compound; symmetry; functional; electron band mass [m_0]
Sc7Ga5Ge6O30; P1, No. 1; AM05; 0.42